Formula  Symmetry  Case  Method  Remark  WF [eV]
Hf1 Mg2 Zn3  -  (101)-oriented film, ~12 Å thick ({310} of the parent cubic lattice), outermost Mg replaced by In  HSE12+SOC  -  4.34
Mo1 Ta4  -  (100)-oriented film, ~11 Å thick ({210} of the parent cubic lattice), outermost Ta replaced by Nb  vdW-DF2  -  4.22
B1 Pd6 Y2(0001) surface  R$\bar{3}$m, rhombohedral  9.3 Å thin film  r2SCAN+SOC  -  4.35
Ta2CS2  -  neutral S vacancy in a sheet, 35-atom cell  HISS  doubtful  5.63
Ag2 Te3(001) surface  Immm, orthorhombic  5.0 Å thin film  HISS  -  5.79
Al1 As3 B1 Ga1(100) surface  Imm2, orthorhombic  5.6 Å thin film  HISS  doubtful: the run may have ended in a false, metastable or unconverged electronic or spin state  5.28
S2 Sb5 Se5(100) surface  C2/m, monoclinic  19.7 Å thin film  HSEsol  -  4.46
P1 Pd2 Sn1(100) surface  Pnma, orthorhombic  13.8 Å thin film  r2SCAN+SOC  -  4.42
C4 Hf1 Si2 Ta1(11$\bar{2}$0) surface  P3m1, trigonal  4.9 Å thin film  DFT-r2SCAN  -  3.82
TiCo6Al5  Cmmm  (010) surface, 12.0 Å film  DFT (LDA)  -  5.00
Au3 Bi2 Sn2(110) surface  C2/m, monoclinic  8.1 Å thin film  DFT-PBEsol  -  4.05
AuAg  Pmma  (001) surface, 15.0 Å film  r2SCAN+rVV10+SOC  -  5.06
Al2 Ni2 Y1(100) surface  I4/mmm, tetragonal  8.1 Å thin film  DFT-r2SCAN  -  4.12
S6 Se2 Sn3 Ta1  -  nanosheet  HSEsol  doubtful  5.49
Ni1 P1 Se3  R$\bar{3}$, rhombohedral  nanosheet, 2L  optB88-vdW  not the ground state  4.98
Ti5Ni3  P4/mmm  (110) surface, 10.5 Å film  SOGGA  -  3.87
Co1 Rh2 Te4  -  (001)-oriented film, approximately 12 Å thick, indexed in the ordered unit cell, with S on the outermost Te sites  DFT-HSE06  -  5.27
Ag1 Sc6 Zr2(10$\bar{1}$0) surface  P$\bar{6}$2m, hexagonal  21.8 Å thin film  BEEF-vdW  -  3.73
Au1 La1  -  (001)-oriented film, ~9 Å thick, outermost Au replaced by Ag  DFT-r2SCAN  -  2.84
NbTi2SiC4  P3m1  (11-20) surface, 4.9 Å film  rMS-RPBEl  -  3.56
RuIr3  P4/mmm  (110) surface, 5.7 Å film  DFT-r2SCAN  -  5.27
Cu2 Rh1 Sc1(100) surface  I4/mmm, tetragonal  7.3 Å thin film  LDA+SOC  -  4.01
Fe3 Ir1  -  (100)-oriented film, t$_{film}$ ≈ 8 Å, surface ∥ parent {0001}_hex  DFT-HSE06  doubtful  4.82
Sc5Ag4Zn  P4/mmm  (101) surface, 9.9 Å film  DFT-HSE06  -  3.54